DFT results

| Compound | System | Functional | Remark | Nuclear quadrupole coupling constant C_Q of ¹⁷O [MHz] | EFG asymmetry parameter η |
|---|---|---|---|---|---|
| InGaZnO4 in a low-density amorphous state at 5.53 g/cm³ | O atom (of a hydroxyl; neighbours Zn at 2.05 Å (which has 3 O), In at 2.14 Å (5 O); H at 0.973 Å; 0.97 Å from the defect) at interstitial H (charge -1; as a hydroxyl; nearest metals Zn at 2.6 Å, In at 2.8 Å, Ga at 2.9 Å, Ga at 2.9 Å and In at 3.1 Å) | LAK on r2SCAN geometries | such values missed their lab check; a learned potential made the glass; it may ionize in a larger cell; metals trap two of the electrons, and in HSE06 such forms are almost never as stable as charge +1 | -6.02 | 0.62 |